Computed values

We ran a mean-field microkinetic model on rev-vdW-DF2 (worse than guessing on published processes) on ruthenium thermal ALD on Ru(0001), metal precursor [RuCl2(CO)3]2, co-reactant HCOOH (doses: 10 Pa for 2 s then 100 Pa for 10 s, with 5 s purges) (remark: this model missed its lab check; the model has no sink for the precursor's carbon, so any that stays limits growth; unlimited, CVD-like growth from an endless supply of gas) and found that its net GPC (Ru, 400 °C) is 3.8 atoms/nm².